amorphous InGaZnO₄ quenched at 3 K/ps, O atom (bonded to 2 In and 2 Zn at 2.03 to 2.39 Å), quenched sample no. 8, free of defects
functional: r²SCAN
remark: such values missed their lab check; a learned potential made the glass
NQCC C_Q for ¹⁷O: 2.21 MHz
EFG asymmetry parameter η: 0.53